{"compound": "TaIr", "space_group": "Pmma", "method": "r2SCAN", "remark": "not checked against measurements; the lattice has imaginary phonons at 295 K in one or more functionals", "A_FS (sum of spin-up and spin-down) [Å⁻²]": 34.4, "mean Fermi velocity v_F [×10⁵ m/s]": 5.39, "Fermi-level DOS per atom [states/(eV atom)]": 0.700}
{"compound": "PRuTi", "space_group": "P-62m", "method": "HSE06", "remark": "not checked against measurements; the lattice has imaginary phonons at 295 K in one or more functionals", "A_FS (sum of spin-up and spin-down) [Å⁻²]": 15.0, "mean Fermi velocity v_F [×10⁵ m/s]": 3.08, "Fermi-level DOS per atom [states/(eV atom)]": 0.486}
{"compound": "Au2Ca", "space_group": "Imma", "method": "LAK", "remark": "not checked against measurements", "A_FS (sum of spin-up and spin-down) [Å⁻²]": 18.9, "mean Fermi velocity v_F [×10⁵ m/s]": 9.30, "Fermi-level DOS per atom [states/(eV atom)]": 0.295}
{"compound": "Ni3Sn4", "space_group": "C2/m", "method": "LAK", "remark": "not checked against measurements", "A_FS (sum of spin-up and spin-down) [Å⁻²]": 21.1, "mean Fermi velocity v_F [×10⁵ m/s]": 6.95, "Fermi-level DOS per atom [states/(eV atom)]": 0.378}